First-principles data

PBEsol predicts that In2 P1 Sb1(110) (#38) (d$_{slab}$ = 6.4 Å) has an E$_{surf}$ of 0.41 J/m^2. HSE06 predicts that the (10-10) face of manganese germanide Mn$_{2}$Ge (#194) (d$_{slab}$ = 10.7 Å) (remark: doubtful: it includes the strain energy of another functional's geometry) has an E$_{surf}$ of 0.80 J/m^2.